- ScV3Ru4 (space group P4/mmm): DFT-r2SCAN volume 14.0 Å³ per atom
- CuAl4 intermetallic (space group R-3m, No. 166): HISS volume 15.1 Å³ per atom